Simulation summary

According to RPBE//r²SCAN+rVV10, the etch step (*Si)3SiF + HF(g) + HF(g) → (*Si)2SiF2 + *SiH + HF(g) (HF breaking the Si-Si back bond, with a second HF as the proton's relay) on Si(111), with one H on each top Si atom (1.15 nm² cell) (remark: r2SCAN+rVV10 missed its lab check on barriers) has an activation energy E_a, referenced to the adsorbed state of 2.09 eV, a transition-state energy relative to the separated reactants of 1.84 eV and a backward barrier from the adsorbed product state of 1.94 eV.
At the optB88-vdW//r²SCAN+rVV10 level, the reaction HfCp(NMe2)3 → Hf(C5H5)(NMe2)2* + NMe2* (HfCp(NMe2)3 = (cyclopentadienyl)tris(dimethylamido)hafnium) at a full inhibitor layer of CF3COOH (bound by CF3COOH → C2O2F3* + ½ H2; 6.1 per nm²) on clean Cu(111) (1.48 nm² supercell) (remark: not checked against measurements; a lower path may exist; from a constrained structure, not a true saddle; the adsorbed precursor is ionized, so this holds only at about one per cell; the inhibitors move aside, over an unknown barrier) shows an activation energy E_a referenced to the adsorbed state of 6.10 eV.
At the RPBE//r²SCAN+rVV10 level, the reaction SiMe(NMe2)3 → SiMe(NMe2)2* + NMe2* (SiMe(NMe2)3 = tris(dimethylamino)(methyl)silane) on bare W(110) (1.13 nm² cell) (remark: r2SCAN+rVV10 missed its lab check on barriers) shows an activation energy E_a referenced to the adsorbed state of 0.10 eV and a transition-state energy relative to the separated reactants of 1.24 eV.
According to r²SCAN+rVV10, the reaction Hf(MeCp)2Me2 → Hf(MeCp)2Me* + Me* (Hf(MeCp)2Me2 = dimethylbis(methylcyclopentadienyl)hafnium) on amorphous Al2O3 with 7.2 OH per nm² (2.22 nm² cell) (remark: this method missed its lab check on barriers; a lower path may exist; includes a surface proton's move; one patch of a glass that a learned potential made; the slab has a lower form) has an activation energy E_a referenced to the adsorbed state of 1.02 eV.
At the RPBE//r²SCAN+rVV10 level, the etch step (*O)SiF3 + HF(g) → *OH + SiF4(g) (HF breaking the last Si-O back bond, with a neighbouring group of the surface as the proton's relay; once the site has reacted with 2 HF) on a-SiO₂ (1.4 free OH nm⁻²) (Si site, reactant r(Si-F) = 1.56, 1.57, 1.58 Å and r(Si-O) = 1.59 Å, rupture of the 1.59 Å bond, A_cell = 1.45 nm²) (remark: r2SCAN+rVV10 missed its lab check on barriers; a lower path may exist; one patch of a glass that a learned potential made; one site of one small amorphous model; the surface is metastable, as it has a lower form) shows a forward barrier from the adsorbed state of 2.01 eV, a transition-state energy relative to the separated reactants of 1.79 eV and a backward barrier from the surface-bound products of 1.84 eV.
According to rev-vdW-DF2//r²SCAN+rVV10, the ligand transfer F* + SiCl2(CH3)2 → Cl* + SiFCl(CH3)2, which hands Cl to the added Al atom (originally bonded to 5 F) on α-AlF₃(011̄2) plus one AlF₃ unit (1.92 nm² surface cell) (remark: r2SCAN+rVV10 missed its lab check on barriers; the barrier may be largely the molecule's release from another site) has an activation energy E_a, referenced to the adsorbed state of 1.53 eV, a transition-state energy relative to the separated reactants of 0.74 eV, a backward barrier from the adsorbed product state of 2.03 eV and an overall activation barrier including product desorption (maximum energy increase from any state to a subsequent one) of 1.53 eV.
According to HSE06-D3(BJ)//r²SCAN+rVV10, the etch step (*NH)2(*O)SiF + HF(g) + H2O(g) → (*NH)2SiF2 + *OH + H2O(g) (HF breaking the Si-O back bond, with H2O as the proton's relay) on a-Si₂N₂O slab carrying 1.7 NH₂, 3.4 OH and 3.4 NH per nm² of surface (Si–F = 1.59 Å, Si–O = 1.64 Å and Si–N = 1.69/1.71 Å at the reacting Si before scission of its 1.64 Å bond, 1.18 nm² supercell) (remark: r2SCAN+rVV10 missed its lab check on barriers; a lower path may exist; its edge-sharing tetrahedra may be unusually reactive; one patch of a glass that a learned potential made; one site of one small amorphous model; the surface is metastable, as it has a lower form) has a forward barrier from the adsorbed state of 2.03 eV, a transition-state energy relative to the separated reactants of 0.91 eV and a backward barrier from the surface-bound products of 2.12 eV.
According to HSE06-D3(BJ)//r²SCAN+rVV10, the reaction H* + H* → H2(g) (recombinative desorption; both atoms leave one Ge atom) with both atoms from the first of two neighbouring top atoms that aren't dimerised (GeH-H and GeH-H) on H-terminated Ge(001)-(2×1) under −3.0% biaxial strain (2.41 nm² surface cell) (remark: r2SCAN+rVV10 missed its lab check on barriers) has a forward activation energy of 1.73 eV and a backward barrier from the adsorbed products of 0.71 eV.